DFT results

K2TlInO4 (space group P2/m), neutral O vacancy (next to 2 In and 1 Tl), 32-atom cell, from the pure elements by HSE06 (remark: doubtful: it includes the strain energy of another functional's geometry) → E_form 3.18 eV